Computed values

At the r²SCAN level, RbHf₇Zr₂N₁₀ (R-3m, rhombohedral) shows a magnetic moment per atom of 0.00 μB/atom.

According to RPBE, Au₄AlS₄ (I-42m, tetragonal) (remark: on (001)) has a PZC (RPBE) of 0.59 V and an EDL capacitance calculated with the RPBE functional of 12.1 μF/cm².

At the HSE06 level, Li₆BaCa₃P₂N₈ (P-3m1, trigonal) shows a calculated band gap E_g of 2.20 eV.

According to r²SCAN, the (20-21) surface of Zn₂ScAlO₅ (P6₃/mmc, hexagonal) (remark: may be polar) has a surface energy of 1.34 J/m2.